Simulation summary

Within PBE0, Cd5HgS2Te4 (P3m1) is found to have a theoretical largest energy gap near the Fermi level of 1.419 eV and a theoretical electronic gap between occupied and empty levels of 1.419 eV. Within HSE06, the (100) facet of orthorhombic LuFeO3 (Pnma) (5.5 Å slab) is found to have a CBM depth below vacuum of 3.36 eV.